First-principles data

[MACE-MPA-0 (machine-learned potential)] Ba2LaRuO6 in P-1, at 5 GPa: enthalpy with the R-3 phase taken as zero = -0.100 meV/atom